DFT results

TiZrHfN₃(010) slab (space group Imm2), film 6.7 angstroms in thickness
functional: DFT-r2SCAN
remark: doubtful: it includes the strain energy of another functional's geometry
surface energy: 1.5 J/m²